Simulation summary

Task: estimate the DFT (r2SCAN) result for Cu2AcLiSb2 (P-3m1).
Answer: states at Fermi level with spin-orbit coupling 0.08 per eV per atom

Task: estimate the DFT (r2SCAN) result for Al3Mn (Pmmn).
Answer: resistivity times mean free path along worst axis 82.6 ×10⁻¹⁶ Ω m²